Computed values

- SnGeBiSb3Te8 [Pm]: r2SCAN mass per unit volume 6.518 g cm⁻³, mean NN distance 2.921 angstrom, a-axis length 7.479 angstrom, length of lattice vector b 4.344 angstrom, cell length c 14.27 angstrom, conventional unit-cell parameter β 101.1 °
- HfTiZr2O8 [P-1]: PBE mass per unit volume 6.024 g cm⁻³, mean NN distance 2.028 angstrom, a-axis length 4.833 angstrom, length of lattice vector b 5.764 angstrom, cell length c 5.766 angstrom, average nearest-neighbor distance around Hf (CN = 6) 2.091 angstrom
- Al3As2P [Cmc21]: PBE mass per unit volume 3.209 g cm⁻³, mean NN distance 2.417 angstrom, a-axis length 11.97 angstrom, length of lattice vector b 6.909 angstrom, cell length c 6.552 angstrom, average nearest-neighbor distance around P (CN = 4) 2.392 angstrom
- MnCdV2O7 [C2]: PBE mass per unit volume 4.224 g cm⁻³, mean NN distance 1.801 angstrom, a-axis length 7.013 angstrom, cell length c 4.997 angstrom, conventional unit-cell parameter β 104.2 °, average nearest-neighbor distance around Mn (CN = 6) 2.141 angstrom
- Y9Sc2InN12 [C2/m]: PBE mass per unit volume 5.770 g cm⁻³, mean NN distance 2.380 angstrom, a-axis length 5.924 angstrom, length of lattice vector b 10.26 angstrom, cell length c 11.28 angstrom, conventional unit-cell parameter β 100.1 °
- AgLiH4N2 [Fdd2]: PBEsol mass per unit volume 2.461 g cm⁻³, mean NN distance 1.269 angstrom, a-axis length 7.830 angstrom, length of lattice vector b 8.589 angstrom, cell length c 11.79 angstrom, average nearest-neighbor distance around Ag (CN = 15) 2.793 angstrom
- Sn2Si6Ge5C3 [C2]: PBE mass per unit volume 4.477 g cm⁻³, mean NN distance 2.151 angstrom, a-axis length 10.53 angstrom, length of lattice vector b 10.76 angstrom, cell length c 7.257 angstrom, conventional unit-cell parameter β 133.5 °
- KBa [Pm-3m]: PBEsol mass per unit volume 2.251 g cm⁻³, average nearest-neighbor distance around Ba (CN = 8) 4.389 angstrom
- InAlMgO4 [Cm]: PBE mass per unit volume 4.739 g cm⁻³, mean NN distance 1.960 angstrom, average nearest-neighbor distance around Al (CN = 5) 1.898 angstrom
- Si5GeN8 [I-4]: PBEsol mass per unit volume 3.905 g cm⁻³, mean NN distance 1.749 angstrom, a-axis length 6.499 angstrom, cell length c 6.547 angstrom, average nearest-neighbor distance around Si (CN = 4) 1.750 angstrom, average nearest-neighbor distance around Ge (CN = 4) 1.834 angstrom
- HfZr3Si4S4 [I4mm]: PBE mass per unit volume 5.620 g cm⁻³, mean NN distance 2.609 angstrom, a-axis length 5.008 angstrom, cell length c 16.32 angstrom, average nearest-neighbor distance around Zr (CN = 9) 2.756 angstrom, average nearest-neighbor distance around Hf (CN = 9) 2.749 angstrom
- Pd3Pt5Ge4Si4 [Cm]: PBE mass per unit volume 10.99 g cm⁻³, mean NN distance 2.476 angstrom, a-axis length 11.62 angstrom, length of lattice vector b 7.232 angstrom, cell length c 8.429 angstrom, conventional unit-cell parameter β 133.6 °
- TiVCo4Sn2 [P4/mmm]: PBEsol mass per unit volume 8.932 g cm⁻³, mean NN distance 2.580 angstrom, average nearest-neighbor distance around V (CN = 8) 2.575 angstrom, average nearest-neighbor distance around Ti (CN = 8) 2.594 angstrom
- BaSrZrTiO6 [Pmmm]: PBE mass per unit volume 5.578 g cm⁻³, mean NN distance 2.181 angstrom, a-axis length 4.115 angstrom, length of lattice vector b 5.767 angstrom, cell length c 5.771 angstrom, average nearest-neighbor distance around Ba (CN = 12) 2.905 angstrom
- In6P2As3Sb [Cm]: r2SCAN mass per unit volume 5.317 g cm⁻³, mean NN distance 2.613 angstrom, a-axis length 7.469 angstrom, length of lattice vector b 12.94 angstrom, cell length c 7.094 angstrom, conventional unit-cell parameter β 90.00 °
- Ba4Hf2Zr2S11O [I4/mmm]: PBE mass per unit volume 4.892 g cm⁻³, mean NN distance 2.588 angstrom, a-axis length 10.08 angstrom, cell length c 9.736 angstrom, average nearest-neighbor distance around O (CN = 2) 2.011 angstrom, average nearest-neighbor distance around S (CN = 2) 2.542 angstrom
- In3Al3P3SbAs2 [Pm]: PBE mass per unit volume 4.247 g cm⁻³, mean NN distance 2.502 angstrom, a-axis length 5.849 angstrom, length of lattice vector b 4.157 angstrom, cell length c 12.71 angstrom, conventional unit-cell parameter β 90.10 °
- LaZn3O4 [P-43m]: r2SCAN mass per unit volume 5.764 g cm⁻³, mean NN distance 2.081 angstrom, a-axis length 4.862 angstrom, average nearest-neighbor distance around Zn (CN = 4) 2.051 angstrom, average nearest-neighbor distance around La (CN = 4) 2.292 angstrom
- Ga2TeS2 [P1]: PBE mass per unit volume 4.072 g cm⁻³, mean NN distance 2.371 angstrom, a-axis length 6.729 angstrom, length of lattice vector b 7.150 angstrom, cell length c 7.300 angstrom, average nearest-neighbor distance around S (CN = 2) 2.333 angstrom
- Hf3ZrSn2O2 [C2]: PBEsol mass per unit volume 10.05 g cm⁻³, mean NN distance 2.305 angstrom, a-axis length 9.752 angstrom, length of lattice vector b 5.751 angstrom, cell length c 5.553 angstrom, conventional unit-cell parameter β 108.1 °
- Mg4As2BrCl [P2/m]: PBE mass per unit volume 3.314 g cm⁻³, mean NN distance 2.737 angstrom, average nearest-neighbor distance around Br (CN = 6) 3.062 angstrom, average nearest-neighbor distance around Cl (CN = 6) 3.051 angstrom
- YLuV2O8 [I-4]: PBE mass per unit volume 5.742 g cm⁻³, mean NN distance 1.841 angstrom, a-axis length 5.045 angstrom, cell length c 11.22 angstrom, average nearest-neighbor distance around Y (CN = 8) 2.377 angstrom, average nearest-neighbor distance around Lu (CN = 8) 2.356 angstrom
- Na2Ga2SiGe3O12 [P1]: PBEsol mass per unit volume 4.596 g cm⁻³, mean NN distance 1.799 angstrom, a-axis length 5.431 angstrom, length of lattice vector b 6.596 angstrom, cell length c 6.641 angstrom, average nearest-neighbor distance around Si (CN = 4) 1.644 angstrom
- Y3TlZnAsP3 [R3m]: PBE mass per unit volume 4.224 g cm⁻³, mean NN distance 2.650 angstrom, a-axis length 9.303 angstrom, cell length c 11.09 angstrom, average nearest-neighbor distance around P (CN = 4) 2.659 angstrom, average nearest-neighbor distance around As (CN = 4) 2.760 angstrom